Task: estimate the DFT-r2SCAN result for Be substituting for Ga at the (111) coherent twin boundary in cubic gallium antimonide (GaSb) (space group No. 216) (a rotation twin, charge -1).
Answer: Q_Bader(Be), site nearest the fault plane 1.47 e, nearest-neighbor distance of Be on the site nearest the fault plane 2.483 Å, Q_Bader(Be), far from the fault 1.47 e and distance between Be and its closest neighboring atom, far from the fault 2.483 Å

Q: What does LAK on r2SCAN geometries give for an O atom (bonded to 3 In and 1 Zn; 3.18 Å from the defect) at interstitial H (charge +1; as a hydroxyl; nearest metals In at 2.6 Å, In at 2.6 Å, In at 2.6 Å, In at 2.8 Å and Zn at 2.8 Å) in a-In-Zn-O (cation ratio In:Zn = 5:1) (remark: such values missed their lab check; a learned potential made the glass; includes a lasting rearrangement of the glass)?
A: The ¹⁷O quadrupole coupling constant (C_Q) is -2.19 MHz.

Q: What does PBEsol on HSE06 geometries give for substitutional nitrogen on the oxygen site neighboring substitutional nitrogen on the oxygen site in rutile stannic oxide (space group No. 136) (charge 0, spin 1, about C2h symmetry, nucleus: O with 3 Sn at 2.06 to 2.08 Å, 2.92 Å from the atom with the most spin, mean of 4 alike)?
A: The isotropic ¹⁷O hyperfine constant A_iso is -0.51 MHz, the anisotropic ¹⁷O hyperfine coupling constant b (A∥ = a + 2b) is -2.73 MHz, the CQ(¹⁷O) is 5.96 MHz and the ∫(ρ↑ − ρ↓) dV over the atom's Voronoi cell is 0.035 electrons.

Task: estimate the rev-vdW-DF2 result for AlH–N(CH3)3 bond cleavage in adsorbed AlH(N(CH3)3), leaving AlH* and N(CH3)3*, on the Al/Ru-terminated (110) surface of RuAl.
Answer: TS Al···N distance (bond cleavage) 3.61 Å, abs(ν_imag) at the TS, rigid slab 84 cm⁻¹, net Bader charge on the adsorbate in the activated complex 0.72 e and ZPE correction to Ea,fwd -0.10 eV